First-principles data

InGaZnO4 with an amorphous structure, O atom (bonded to 2 In, 1 Ga and 1 Zn; to 1 In, 1 Ga and 1 Zn without the defect; 3.98 Å from the defect) at interstitial H (charge -1; as a hydroxyl; nearest metals In at 2.6 Å, Zn at 2.6 Å, Ga at 2.7 Å, In at 2.7 Å and In at 2.7 Å); r²SCAN (remark: not checked against measurements; a learned potential made the glass; metals trap two of the electrons, and in HSE06 such forms are almost never as stable as charge +1; without the cell's charged background, about 0.2 eV higher per unit of positive charge; with the core hole its sign may differ); initial-state O 1s binding-energy shift (relative to its element's mean in the defect-free film) -0.31 eV; initial-state O 1s binding-energy shift (relative to the same atom without the defect) 0.43 eV